Computed values

K4B5N5F4 (Pc) by r²SCAN -> net moment 0.0 μB/atom
PbLiSb<sub>2</sub> (P4/mmm, No. 123) by r²SCAN+rVV10 -> net moment 0.0 μB/atom